Simulation summary

tetragonal MgFeIr₄Ga₂ intermetallic [#123], (101) slab, terminated by half a layer of MgFe, with 2 Ir beneath
functional: DFT-r2SCAN
WF: 4.01 eV

tetragonal SmRuSi (samarium ruthenium silicide) [#129], (103) slab, terminated by Si (out of RuSi), with Sm, Ru (out of RuSi) and RuSi beneath
functional: DFT-r2SCAN
WF: 3.28 eV

γ′-Fe₃PdN (100), FePd-terminated, with Fe₂N beneath
functional: DFT-r2SCAN
WF: 4.61 eV

rhombohedral Sc₂RuZn₃ intermetallic [#166], (101̄1) slab, terminated by half a layer of Sc, with RuZn₂ beneath
functional: DFT-r2SCAN
WF: 3.21 eV

tetragonal Nb₃Ga₂ intermetallic [#127], (110) slab, Ga-terminated, with Nb beneath
functional: DFT-r2SCAN
WF: 4.03 eV

hexagonal Nb₅Si₃ (pentaniobium trisilicide) [#193], (0001) slab, terminated by half a layer of Nb, with Nb₃Si₃ beneath
functional: DFT-r2SCAN
WF: 3.61 eV

Pt5InSi [P4/mmm], (100) surface, ending in Pt2In over Pt3Si
functional: DFT-r2SCAN
WF: 4.69 eV

orthorhombic ScHfGe₂ (scandium hafnium germanide) [#38], (001) slab, Sc-terminated, with Ge beneath
functional: DFT-r2SCAN
WF: 2.75 eV

W2Rh3Zn [P4/mmm], (001) surface, ending in Rh over W
functional: DFT-r2SCAN
WF: 4.23 eV

tetragonal FeIr₄ intermetallic [#87], (101) slab, terminated by half a layer of Fe, with Ir beneath
functional: DFT-r2SCAN
WF: 4.78 eV

2H-silver (101̄1), Ag-terminated, with Ag beneath
functional: DFT-r2SCAN
WF: 4.24 eV
lab value: Ag (fcc, Fm-3m): work function 4.3 eV

hexagonal NiNb₄S₈ (nickel niobium sulfide) [#194], (101̄0) slab, terminated by 2 Nb, with 4 S beneath
functional: DFT-r2SCAN
WF: 4.16 eV

orthorhombic Ti₃ZnO (titanium zinc oxide) [#63], (001) slab, Ti-terminated, with O beneath
functional: DFT-r2SCAN
WF: 3.57 eV

Sr2Rh5B4 [Fmmm], (001) surface, ending in 2 Rh over Sr
functional: DFT-r2SCAN
WF: 3.78 eV

CaCu5-type NdPt₅ (101̄1), terminated by half a layer of Pt, with Pt and Pt beneath
functional: DFT-r2SCAN
WF: 5.09 eV

tetragonal Y₅Al₂Sb (yttrium aluminum antimonide) [#140], (110) slab, terminated by half a layer of Y, with Al beneath
functional: DFT-r2SCAN
WF: 3.37 eV

AgIn3As2Te2 [P-4m2], (100) surface, ending in In2AsTe over AgInAsTe
functional: r²SCAN+rVV10
WF: 3.97 eV

rhombohedral V₂Fe₃Ge₂ (vanadium iron germanide) [#160], (011̄2) slab, Fe-terminated, with 2 Ge beneath
functional: DFT-r2SCAN
WF: 4.47 eV

orthorhombic SrZn₂AlGe (strontium zinc aluminum germanide) [#44], (001) slab, Sr-terminated, with Ge beneath
functional: DFT-r2SCAN
WF: 2.25 eV

cubic Ti₃TaN (titanium tantalum nitride) [#221], (110) slab, terminated by 2 Ti, with TiTaN beneath
functional: DFT-r2SCAN
WF: 3.31 eV

monoclinic La₃Co₂Zn₂ intermetallic [#12], (201̄) slab, terminated by half a layer of La, with LaZn beneath
functional: DFT-r2SCAN
WF: 2.68 eV

tetragonal Ca₂Au₂Pb intermetallic [#127], (110) slab, terminated by half a layer of Pb, with Ca beneath
functional: DFT-r2SCAN
WF: 3.59 eV

EuRu2Ge2 [I4/mmm], (001) surface, ending in half a plane of Eu over Ge
functional: DFT-r2SCAN
WF: 2.54 eV

Fe2NiGa [F-43m], (100) surface, ending in FeGa over FeNi
functional: DFT-r2SCAN
WF: 4.04 eV